Calculated properties

With r2SCAN+D3(BJ)-ATM, we obtain for the (010) surface of MgSc5Se6 in C2/m (17.2 Å film) a density of states within about 0.2 eV of the Fermi level of 0.544 states/eV per atom. With HSE06, we obtain for the (110) face of Zr3Fe in P4/mmm (thickness t = 4.5 Å) (remark: doubtful: it includes the strain energy of another functional's geometry) a surface energy of 1.48 J/m². With r2SCAN, we obtain for Lu4S5O3 in Cm (remark: doubtful) a mean electron effective mass of 1.35 electron masses. With r2SCAN+rVV10, we obtain for a Pd-on-Si substitution in Cr3Si-type trimolybdenum silicide (site fraction 1/8) a substitution energy of 1.48 eV. Calculations on the (101) face of PdTl2 in I4/mcm (thickness t = 4.4 Å) with r2SCAN+SOC yield a work function of 3.99 eV. With HSE06, we obtain for WCo8 in I4/mmm a density of states within about 0.2 eV of the Fermi level of 0.457 states/eV per atom, a spin polarisation near the Fermi level of -2.61 % and a largest spin moment on one atom of 1.799 μB. Calculations on Hg2Zn2SeTe3 in P3m1 with r2SCAN+D3(BJ) (remark: doubtful: it includes the strain energy of another functional's geometry) yield a formation energy of -0.36 eV per atom. Calculations on P substituting for Se in MgSe in P42/mnm (1 in 16) with PBEsol yield a net spin moment of the cell of 1 μB and a largest spin moment on one atom of 0.437 μB. Calculations on a Ru-on-vanadium substitution (site 1 of 3) in V5S8 (pentavanadium octasulfide) in C2/m (site fraction 1/10) with r2SCAN (remark: doubtful: it includes the strain energy of another functional's geometry) yield a substitution energy of 1.55 eV. With optB86b-vdW, we obtain for Ni substituting for Fe (site 3 of 4) in Fe4Co in P-3m1 (12.5% Ni) a density of states within about 0.4 eV of the Fermi level of 1.398 states/eV per atom, a spin polarisation near the Fermi level of -39.82 %, a net spin moment of the cell of 21.68 μB and a largest spin moment on one atom of 2.532 μB. Calculations on a Na-on-Ti substitution in baddeleyite-type titania (site fraction 1/8) with r2SCAN yield a lattice constant a of 4.929 Å, a lattice constant b of 4.896 Å, a lattice constant c of 5.228 Å, a mean distance from the doped site to its 7 nearest neighbours of 2.412 Å and a change in volume per atom of 7.705 %. With rev-vdW-DF2, we obtain for a 2D sheet of NaH2I in P2_1/m (layer count 3) an ionization potential of 5.99 eV. Calculations on a neutral Mo-on-Ge antisite defect (next to 2 Ge and 8 Nb) in Nb4MoGe3 in C2/c (32 atoms per supercell) with r2SCAN yield a mean outward shift of the defect site's first shell of neighbours of 0.007 Å and a largest shift of a host atom of 0.045 Å. With r2SCAN, we obtain for the (11-20) face of Lu2Te3 (lutetium(III) telluride) in R-3 (thickness t = 7.3 Å) an ionization potential of 5.31 eV. With PBEsol, we obtain for an In-on-Mg substitution in Sr3Mg2Cu2As4 in P-3m1 (site fraction 1/8) a substitution energy of 1.52 eV. Calculations on the (100) surface of LaSc2Al2 in P4/mbm (17.0 Å film) with r2SCAN+D3(BJ)-ATM+SOC yield a density of states within about 0.2 eV of the Fermi level of 0.913 states/eV per atom. With OFR2, we obtain for a vanadium-on-Nb substitution (next to 12 Cr, 3 Nb and 1 W) in Nb3WCr8 in P3m1 (site fraction 1/9) (remark: doubtful: it includes the strain energy of another functional's geometry) a substitution energy of 0.26 eV. With GAM, we obtain for the (110) surface of Co2PdAl3 in P4/mmm (5.9 Å film) a work function of 4.65 eV. Calculations on the (110) face of CsBr2 in I4/mmm (thickness t = 10.3 Å) with MS1 yield a theoretical band gap of 2.69 eV. With HSE06, we obtain for the (100) face of Co3Ni in Pmmn (thickness t = 11.9 Å) (remark: doubtful: the run may have ended in a false, metastable or unconverged electronic or spin state) a net magnetic moment of 1.63 μB per atom. With SG4, we obtain for the (001) face of Ti3Rh2Pt2 in C2/m (thickness t = 6.3 Å) a surface energy of 2.36 J/m². With HSE06, we obtain for a neutral B-site vacancy (site 2 of 2) in ordered In0.5Al1.5BP3 in P1 (pure-element reservoirs, 24-atom supercell) (remark: doubtful: it includes the strain energy of another functional's geometry) a formation energy of 1.28 eV. Calculations on Ni2AlSiGe2 in P1 with SevenNet-l3i5 (machine-learned potential) yield a volume of 14.3 Å³ per atom. With HSE06, we obtain for a Tl-on-In substitution in Ba2InReO6 in Fm-3m (site fraction 1/4) a net spin moment of the cell of 6 μB and a largest spin moment on one atom of 1.760 μB. With r2SCAN, we obtain for the (101) surface of Sr2PdIn2Sn4 in I4/mmm (11.4 Å film) a mean distance to the nearest neighbour of 2.893 Å, a distance between the film's outermost nuclei of 8.981 Å and a shortest distance between two atoms of 2.674 Å. Calculations on Ge substituting for N in Al2NP in P-4m2 (1 in 8) with PBEsol yield a density of states within about 0.4 eV of the Fermi level of 0.105 states/eV per atom. With HSE06, we obtain for a neutral Na-site vacancy in NaTlS3 in Cm (pure-element reservoirs, 30-atom supercell) (remark: doubtful: it includes the strain energy of another functional's geometry) a formation energy of 2.72 eV. Calculations on a Sb-on-Se substitution (next to 3 Cr and 1 Mn) in AgCr4MnSe8 in I-4m2 (site fraction 1/16) with r2SCAN yield a substitution energy of 2.01 eV. Calculations on a Sn-on-In substitution (site 2 of 3) in LaCu6In6 in C2/m (site fraction 1/12) with PBEsol yield a substitution energy of 0.08 eV. With r2SCAN, we obtain for a neutral Al-on-In antisite (site 2 of 2) in InAl2N3 in R3 (24-atom cell) a theoretical widest gap near the Fermi level of 2.535 eV and a theoretical gap between filled and empty levels of 2.535 eV. With PBEsol, we obtain for Zr substituting for Ta (12-fold site) in Ta3B2 in P4/mbm (1 in 24) (remark: doubtful: the average over energy may be far from the value at the Fermi level itself, and can even change the other way) a density of states within about 0.4 eV of the Fermi level of 0.315 states/eV per atom. Calculations on In3SeF7 in P3m1 with HISS yield a theoretical smallest direct gap of 4.636 eV.